First-principles data

## AgAu2Sc2InO6 (C2/m, no. 12), (31-2) face
r²SCAN results
IP: 5.31 eV

## LaCu4Ga (Cmmm, no. 65)
r²SCAN results
E_form: -0.27 eV per atom

## Mn4TiN5 (I4/mmm, no. 139)
r²SCAN results
ρ_calc: 6.02 g/cm^3
energy relative to competing phases: 12 meV/atom
cohesive energy (E_coh): 5.00 eV per atom
total DOS at the Fermi energy: 0.36 per eV per atom

## K2Ti3Te4 (C2/m, no. 12), (001) face
r²SCAN+rVV10 results
E_vac − EF: 2.88 eV